Calculated properties

Formula	Space group	Functional	Result
Ga2In2As3P subjected to a strain of +0.5%	-	GGA-PBEsol	formation energy relative to the binaries 36.4 meV atom⁻¹
AlO4V	Cmcm, #63	G0W0 with the Bethe-Salpeter equation (from r2SCAN)	calculated G0W0+BSE optical gap 4.18 eV; G0W0-BSE energy of the first direct exciton 4.18 eV; calculated exciton binding energy included in the optical gap 1.35 eV